CdPb3Se2S2 [No. 166] (4/4 superlattice) was studied in DFT-PBEsol, where its orientationally averaged effective hole mass (harmonic average) equals 0.281 m_e.
Within DFT-PBEsol, ZnCd2SeSTe [No. 25] (1/1 superlattice) is found to have an orientationally averaged effective hole mass (harmonic average) of 0.138 m_e.
YScAlInN4 [Pm] (2 + 2 superlattice) was studied in DFT-PBE, where its orientationally averaged effective hole mass (harmonic average) equals 2.280 m_e.
Within DFT (LDA), MoWSeSTe2 [No. 156] (2/2 superlattice) (remark: doubtful: the gap is so narrow that the bands may be inverted) is found to have an orientationally averaged effective hole mass (harmonic average) of 1.181 m_e.
Within PW91, Ca4AsPO [No. 107] (1/1 superlattice) is found to have an orientationally averaged effective hole mass (harmonic average) of 0.378 m_e.
Within DFT-r2SCAN, YLaH2O4 [No. 2] (2/2 superlattice) is found to have an orientationally averaged effective hole mass (harmonic average) of 2.453 m_e.
Within DFT-PBEsol, AlGaInAs3 [No. 6] (1/1 superlattice) is found to have an orientationally averaged effective hole mass (harmonic average) of 0.078 m_e.
LuYO3 [No. 164] (4/4 superlattice) was studied in mBJ, where its orientationally averaged effective hole mass (harmonic average) equals 1.450 m_e.
PdBrCl [No. 9] (1/1 superlattice) was studied in PBE+rVV10L, where its orientationally averaged effective hole mass (harmonic average) equals 1.837 m_e.
GaAlB2P4 [No. 156] (1/1 superlattice) was studied in DFT-PBEsol (remark: doubtful: the gap is so narrow that the bands may be inverted), where its orientationally averaged effective hole mass (harmonic average) equals 0.351 m_e.
ZnCd3S2TeSe [No. 6] (1/1 superlattice) was studied in DFT-PBE, where its orientationally averaged effective hole mass (harmonic average) equals 0.195 m_e.
PbZrO3 (lead zirconate) [No. 99] was studied in DFT-PBEsol, where its orientationally averaged effective hole mass (harmonic average) equals 0.564 m_e.
Within GLLB-SC, PdAs2 [C2/c] is found to have an orientationally averaged effective hole mass (harmonic average) of 0.122 m_e.
GaAlN2 [No. 115] (2/2 superlattice) was studied in PBEsol+D3(BJ), where its orientationally averaged effective hole mass (harmonic average) equals 0.547 m_e.
Within WC, ZnMgPI [No. 6] (1/1 superlattice) (remark: doubtful) is found to have an orientationally averaged effective hole mass (harmonic average) of 0.334 m_e.
Al2SbAs [Pmn21] (2 + 2 superlattice) was studied in DFT-PBE, where its orientationally averaged effective hole mass (harmonic average) equals 0.337 m_e, its modulus of rigidity (Hill average) equals 33.56 GPa, its isotropic Young's modulus in the Voigt–Reuss–Hill (VRH) scheme equals 84.16 GPa, its polycrystalline Poisson's ratio ν (Hill average) equals 0.254, its empirically estimated Vickers hardness equals 5.067 GPa and its isotropic aggregate V_P equals 5.111 km/s.
SnGe3TeSe2S [No. 6] (1/1 superlattice) was studied in DFT (LDA), where its orientationally averaged effective hole mass (harmonic average) equals 0.426 m_e.
Within DFT-r2SCAN, CsKAl2F8 [P-4m2] (2 + 2 superlattice) (remark: doubtful) is found to have an orientationally averaged effective hole mass (harmonic average) of 5.325 m_e.
Zn2MgCdSe2S2 [No. 35] (1/1 superlattice) was studied in DFT-PBE, where its orientationally averaged effective hole mass (harmonic average) equals 0.361 m_e.
InGaAl2P4 [P-4m2] (3 + 3 superlattice) was studied in DFT-PBE, where its orientationally averaged effective hole mass (harmonic average) equals 0.309 m_e.
Within DFT-PBE, Li2NbBiO6 [R-3] (1 + 1 superlattice) is found to have an orientationally averaged effective hole mass (harmonic average) of 2.246 m_e.
Within DFT-PBE, Ag2ScLaO4 [No. 10] (1/1 superlattice) (remark: doubtful) is found to have an orientationally averaged effective hole mass (harmonic average) of 0.931 m_e.
Within DFT-r2SCAN, AlLu2LaO6 [No. 146] is found to have an orientationally averaged effective hole mass (harmonic average) of 2.553 m_e.
Within PBE+D3(BJ), SbAsSSeI2 [Pm] (1 + 1 superlattice) is found to have an orientationally averaged effective hole mass (harmonic average) of 1.000 m_e.